| crystal | case | theory | remark | result |
|---|---|---|---|---|
| Ga vacancy near the Al2O3/GaN(0001) interface | 0.8 Å deep in GaN, interface 1, Ga-face (0001) GaN/Al2O3 | TASK | one site in one model; the defect moves or rebonds away from this site; includes a wider rearrangement of the stack; the same calculation in HSE06 missed its lab check | ε(+3/+2) − E_VBM, GaN 1.11 eV; ε(+2/-1) − E_VBM, GaN 1.13 eV; ε(+2/-2) − E_VBM, GaN 1.19 eV |
| Si on Ga's site with added H near the interface of Al2SiO5 on GaN(0001) | 3.5 Å deep in GaN, interface 1, Ga-face (0001) GaN/Al2SiO5 | HISS | one site in one model; one charge is only metastable; the passivant doesn't stay bonded at the defect; the same calculation in HSE06 missed its lab check | ε(+2/+1) − E_VBM, GaN 4.07 eV |
| Ga vacancy near the pseudomorphic Al0.25Ga0.75N/GaN(0001) interface | 4.2 Å into the Al0.25Ga0.75N from interface 1, the Ga face, (0001), of GaN against Al0.25Ga0.75N | r²SCAN | one site in one model; one charge is only metastable; the defect moves or rebonds away from this site; a broken-symmetry spin state; the same calculation in HSE06 missed its lab check | ε(+2/+1) − E_VBM, GaN -0.31 eV |
| a Ga vacancy near the interface of pseudomorphic Al0.5Ga0.5N on GaN(0001) | 3.6 Å into the GaN from interface 1, the Ga face, (0001), of GaN against Al0.5Ga0.5N, at a site bonded to 4 N | r²SCAN | one site in one model; a metastable level in HSE06; the defect moves or rebonds away from this site; the same calculation in HSE06 missed its lab check | ε(+3/+2) − E_VBM, GaN 0.35 eV |
| an N vacancy near the interface of SiO2 on GaN(1-100) | 0.5 Å into the GaN from interface 1 | r²SCAN | one site in one model; includes a wider rearrangement of the stack; the carrier is trapped on other atoms nearby; the same calculation in HSE06 missed its lab check | ε(+1/0) − E_VBM, GaN 2.26 eV |
| C substituting for Ga near the Si3N4/GaN interfaces on both polar faces | 0.5 Å deep in GaN, interface 1, Ga-face (0001) GaN/Si3N4 | TASK | one site in one model; includes a wider rearrangement of the stack; the same calculation in HSE06 missed its lab check | ε(+1/-1) − E_VBM, GaN 2.34 eV |
| complex of one nitrogen vacancy and 2 fluorine atoms near the interface of HfO2 on GaN(0001) | 1.5 Å deep in GaN, interface 1, Ga-face (0001) GaN/HfO2 | r²SCAN | one site in one model; a metastable level in HSE06; the same calculation in HSE06 missed its lab check | ε(0/-1) − E_VBM, GaN 2.25 eV |